Computed values

r²SCAN gives La2Ni4InSn3 (P-4m2) an electron occupation of the 5p subshell per tin atom of 2.9 and an occupied Sn 5p band centre relative to EF of -2.77 eV.
r²SCAN+rVV10 predicts that RbAgPaTe3 (P21/m) has a density-of-states mass of conduction electrons of 9.5 m₀, an effective density of states in the conduction band at 300 K of 7.3e+20 cm⁻³, an energy offset of the next same-spin conduction band of 0.03 eV, a hole DOS mass mdh of 17 m₀, a NV (300 K) of 1.8e+21 cm⁻³ and a valence-band separation Ev1 − Ev2 within the VBM spin channel of 0.03 eV.